DFT-PBEsol predicts that Pt2ZnAl (P4/mmm) has a mean atomic volume of 14.1 Å3/atom.

DFT-PBEsol gives Mg4S3Se2Zn (R3m, #160) a softest optical mode frequency at q = 0 (negative if unstable) of 34.19 cm⁻¹, a relative permittivity εr (electronic contribution, averaged over directions) of 4.832, a n_avg (long-wavelength limit, mean over directions) of 2.198 and a Δn (ne − no) of -0.052.

MS-PBEl gives B19 MoRh (Pmma, #51) a N(E) within ~0.2 eV of EF of 0.753 states/eV per atom and a mean Fermi speed of 5.275 10⁵ m/s.

mBJ predicts that Cs2K2Mg4SbAs3 (I4mm) has a calculated minimum direct band gap of 2.192 eV.

PET-OMAD-S (machine-learned potential) predicts that CMo2Si2Sr (P4/mmm, #123) (+3.6% [100]/[001] shear strain) (remark: without LO-TO splitting) has a maximum zone-center phonon frequency (no LO-TO splitting) of 590 cm⁻¹.

LC-ωPBE predicts that Ca2IO6Tl (R3, #146) has a calculated electronic band gap of 9.04 eV.

DFT (LDA) predicts that Cu2Pt3 (P-3m1, #164) (remark: doubtful: it includes the strain energy of another functional's geometry) has a formation energy from the elements of 0.19 eV/atom.

HISS gives Cd4SSe2Te (R3m) (-2% biaxial strain in the (10-10) plane) a calculated electronic band gap of 1.14 eV.

DFT-PBEsol gives Mg5Ni (P4/mmm, #123) a softest optical mode frequency at q = 0 (negative if unstable) of 92.84 cm⁻¹.

DFT-r2SCAN predicts that AgCaSn (C2, #5) has a mean atomic volume of 24.5 Å3/atom.

rVV10 gives S3Se3Sn2V (R3, #146) (ε_biax = +2.4% in the (0001) plane) a mean atomic volume of 24.5 Å3/atom.

DFT-HSE06 predicts that AlZnSn (P63mc) has a N(E) within ~0.2 eV of EF of 0.281 states/eV per atom.